Within PET-OMAD-S (machine-learned potential), a sheet of Al3In3Se4S2 is found to have a mixing energy relative to isostructural In3Se2S and Al3Se2S sheets of -9.349 meV atom⁻¹.

Within SCAN, a 2D slab of AlIn2Se2S (remark: doubtful: it includes the strain energy of another functional's geometry) is found to have a mixing energy relative to isostructural In3Se2S and Al3Se2S sheets of -5.259 meV atom⁻¹.